Q: What does r2SCAN+U give for monoclinic MoLiP<sub>2</sub>O<sub>7</sub> (No. 4)?
A: The mean spins with what they induce (Mo) is 3 μB.

Q: What does DFT-r2SCAN give for monoclinic SnTiF<sub>6</sub> (No. 15)?
A: The bulk modulus is 16 GPa.

Task: estimate the DFT-r2SCAN result for monoclinic double perovskite NbYbSr<sub>2</sub>O<sub>6</sub>.
Answer: field gradient Vzz (Sr) -4.52 ×10²¹ V/m², field gradient's asymmetry (Sr) 0.31, quadrupole coupling size (Sr) 33.4 MHz, highest NQR line (Sr) 5.52 MHz, field gradient Vzz (Nb) 1.30 ×10²¹ V/m² and field gradient's asymmetry (Nb) 0.79

Q: What does r2SCAN+rVV10 give for tetragonal ordered Cs<sub>0.5</sub>Rb<sub>0.5</sub>I (No. 123)?
A: The electron density of states mass is 0.29 m_e, the effective density of conduction states at 300 K is 4e+18 per cm³, the distance to the next conduction band is 0.17 eV, the hole mass is 1.0 m_e, the hole density of states mass is 3.0 m_e and the effective density of valence states at 300 K is 1.3e+20 per cm³.

Task: estimate the DFT-r2SCAN result for monoclinic Y<sub>6</sub>GeP<sub>2</sub>S<sub>3</sub> (No. 12).
Answer: elastic constant (C46) -9.0 GPa

Q: What does DFT-r2SCAN give for tetragonal Sn<sub>7</sub>Mn<sub>4</sub>Tm<sub>4</sub> (No. 139)?
A: The electrons per atom (filled shells, Tm 5d) is 2.2, the band centre from the Fermi level (filled shells, Tm 5d) is -2.28 eV, the electrons per atom (filled shells, Mn 3d) is 5.6, the band centre from the Fermi level (filled shells, Mn 3d) is -3.07 eV, the electrons per atom (filled shells, Sn 5s) is 1.4 and the band centre from the Fermi level (filled shells, Sn 5s) is -7.70 eV.

Task: estimate the r2SCAN + SOC result for triclinic C<sub>10</sub>H<sub>7</sub>F<sub>2</sub>N<sub>3</sub>O (No. 2).
Answer: r2SCAN gap with the coupling 3.44 eV

Task: estimate the r2SCAN+rVV10 result for C12H17N3O7 (P-1).
Answer: nearest neighbours (H–O) 0.97 Å, nearest neighbours (H–N) 1.01 Å, nearest neighbours (C–H) 1.08 Å, nearest neighbours (C–O) 1.22 Å, nearest neighbours (C–N) 1.29 Å and nearest neighbours (C–C) 1.38 Å

Task: estimate the r2SCAN+rVV10 result for tetragonal ordered Cs<sub>0.5</sub>Na<sub>0.5</sub>MgSb (No. 99).
Answer: electron density of states mass 0.20 m_e, effective density of conduction states at 300 K 2.2e+18 per cm³, distance to the next conduction band 0.58 eV, hole mass 0.58 m_e, hole density of states mass 2.7 m_e and effective density of valence states at 300 K 1.1e+20 per cm³

Q: What does DFT-r2SCAN give for tetragonal AgCu<sub>7</sub> (No. 123)?
A: The volume is 12.2 Å³ per atom.

Q: What does DFT-r2SCAN give for tetragonal AlNi<sub>4</sub>Hf<sub>2</sub>Si<sub>3</sub> (No. 115)?
A: The resistivity times mean free path along worst axis is 12.8 ×10⁻¹⁶ Ω m².

Task: estimate the r2SCAN+rVV10 result for orthorhombic SnScBa<sub>2</sub>Se<sub>5</sub> (No. 36).
Answer: electrons per atom (filled shells, Se 4p) 4.9 and band centre from the Fermi level (filled shells, Se 4p) -3.06 eV